First-principles data

Si(100)-(2×1):Cl with one Cl per dimer Si atom, one impact of a neutral 25 eV Xe atom, normal incidence, aimed 0.1 Å from the highest Si atom, on a line passing 0.75 Å from an Cl 1.9 Å above the top and 0.10 Å from an Si at the top, slab at 0 K
functional: r2SCAN molecular dynamics
remark: not checked against measurements; one trajectory, not a mean
kinetic energy retained by the reflected xenon: 2.83 eV
E_out/E_in for reflected Xe: 11.3 %
θ_f (scattered Xe, from normal): 10 °
scattering angle of reflected Xe relative to the incident direction: 170 °